Calculated properties

1. NH2 adlayer on the Ni-terminated δ-Ni2Si(100) surface (lattice parameters b < a < c), lateral cell area: 1.05 nm²: RPBE//rev-vdW-DF2 (remark: not checked against measurements; the surface itself rearranges; may be far too high, as forms that rebuild the surface were set aside) mean energy of formation per adsorbate from NH3(g) and H2(g) at 13.4 per nm² 0.57 eV
2. Ti adatom layer on TiN(100) terminated by both N and Ti atoms, lateral cell area: 1.07 nm²: RPBE//rev-vdW-DF2 (remark: not checked against measurements; lies above a mixture of thinner and denser layers in rev-vdW-DF2) E_f per adsorbate at 3.7 nm⁻² (average, referenced to bulk Ti) 1.04 eV, E_f per adsorbate at 5.6 nm⁻² (average, referenced to bulk Ti) 0.85 eV, E_f per adsorbate at 9.3 nm⁻² (average, referenced to bulk Ti) 0.47 eV
3. NH2(ads) layer on hex-MoSi2(10-11) (Si-term.), lateral cell area: 1.07 nm²: rev-vdW-DF2 (remark: not checked against measurements; the surface itself rearranges) mean energy of formation per adsorbate from NH3(g) and H2(g) at 7.5 per nm² -0.81 eV, mean energy of formation per adsorbate from NH3(g) and H2(g) at 9.4 per nm² -0.73 eV, mean energy of formation per adsorbate from NH3(g) and H2(g) at 11.2 per nm² -0.68 eV, mean energy of formation per adsorbate from NH3(g) and H2(g) at 12.2 per nm² -0.63 eV, mean energy of formation per adsorbate from NH3(g) and H2(g) at 13.1 per nm² -0.53 eV
4. CH3O on Cu(111), lateral cell area: 0.9 nm²: RPBE//rev-vdW-DF2 ΔE_f per adsorbate at θ = 1.1 nm⁻² (ref. CH4(g), H2O(g), H2(g)) 1.69 eV, ΔE_f per adsorbate at θ = 3.3 nm⁻² (ref. CH4(g), H2O(g), H2(g)) 1.73 eV, ΔE_f per adsorbate at θ = 4.4 nm⁻² (ref. CH4(g), H2O(g), H2(g)) 1.74 eV, ΔE_f per adsorbate at θ = 5.5 nm⁻² (ref. CH4(g), H2O(g), H2(g)) 1.79 eV, ΔE_f per adsorbate at θ = 6.7 nm⁻² (ref. CH4(g), H2O(g), H2(g)) 1.84 eV, ΔE_f per adsorbate at θ = 7.8 nm⁻² (ref. CH4(g), H2O(g), H2(g)) 1.93 eV
5. an adlayer of RuCp on Ru(10-15), 1.35 nm² cell: r2SCAN+rVV10//rev-vdW-DF2 (remark: not checked against measurements) adlayer formation energy per adsorbate at 0.7/nm², with bulk Ru, gaseous CH4 and gaseous H2 as reference states 4.29 eV, adlayer formation energy per adsorbate at 1.5/nm², with bulk Ru, gaseous CH4 and gaseous H2 as reference states 4.42 eV, adlayer formation energy per adsorbate at 2.2/nm², with bulk Ru, gaseous CH4 and gaseous H2 as reference states 4.51 eV, adlayer formation energy per adsorbate at 3.0/nm², with bulk Ru, gaseous CH4 and gaseous H2 as reference states 4.60 eV, adlayer formation energy per adsorbate at 4.4/nm², with bulk Ru, gaseous CH4 and gaseous H2 as reference states 5.68 eV
6. an adlayer of CN on Si-terminated TiSi(210) (axes b < c < a), 0.97 nm² cell: r2SCAN+rVV10//rev-vdW-DF2 (remark: not checked against measurements; lies above a mixture of thinner and denser layers in rev-vdW-DF2) ΔE_f per adsorbate at θ = 10.3 nm⁻² (ref. CH4(g), NH3(g), H2(g)) 3.21 eV
7. adsorbed layer of (CH3)3CN on Si-terminated TaSi2(10-12), lateral cell area: 1.53 nm²: rev-vdW-DF2 (remark: not checked against measurements) ΔE_f per adsorbate at θ = 0.7 nm⁻² (ref. CH4(g), NH3(g), H2(g)) 1.53 eV, ΔE_f per adsorbate at θ = 1.3 nm⁻² (ref. CH4(g), NH3(g), H2(g)) 1.56 eV, ΔE_f per adsorbate at θ = 2.0 nm⁻² (ref. CH4(g), NH3(g), H2(g)) 1.63 eV, ΔE_f per adsorbate at θ = 2.6 nm⁻² (ref. CH4(g), NH3(g), H2(g)) 1.71 eV, ΔE_f per adsorbate at θ = 3.3 nm⁻² (ref. CH4(g), NH3(g), H2(g)) 1.93 eV, ΔE_f per adsorbate at θ = 3.9 nm⁻² (ref. CH4(g), NH3(g), H2(g)) 2.19 eV
8. atomic iodine overlayer on the cobalt (0001) surface, lateral cell area: 0.85 nm²: RPBE//rev-vdW-DF2 (remark: not checked against measurements) ΔE_f per adsorbate at 1.2 nm^-2 vs. I2(g), mean -1.57 eV, ΔE_f per adsorbate at 2.4 nm^-2 vs. I2(g), mean -1.53 eV, ΔE_f per adsorbate at 3.5 nm^-2 vs. I2(g), mean -1.53 eV, ΔE_f per adsorbate at 4.7 nm^-2 vs. I2(g), mean -1.52 eV, ΔE_f per adsorbate at 5.9 nm^-2 vs. I2(g), mean -1.28 eV, ΔE_f per adsorbate at 7.1 nm^-2 vs. I2(g), mean -1.04 eV